| Crystal | Case | Method | Remark | Defect charge stable across the Si bandgap [e] |
|---|---|---|---|---|
| interstitial N near the interface of HfO2/SiO2 on Si(001) (model 2) | 0.3 Å into the amorphous SiO2 from interface 3, the second interface of SiO2 with HfO2, bonded to 1 Hf + 1 O + 1 Si at charge 0, bonded to 1 O + 2 Si at charge -1 | r2SCAN | one site in one model; shallow levels aren't counted; its depth differs with its charge | -1 |
| N_Si associated with H near the interface between SiO2 and Si(001), model 3 | in the silicon, 7.3 Å away from interface 1 | HSE06 | one site in one model; shallow levels aren't counted; the passivant doesn't stay bonded at the defect | 0.00 |
| (V_O + 2H) defect near the interface of Si4O5N2 with the Si(001) substrate | in the silicon, 0.6 Å away from interface 2 | TASK | one site in one model; shallow levels aren't counted; a nearby site is lower; a lower state of another sort isn't counted | 0.00 |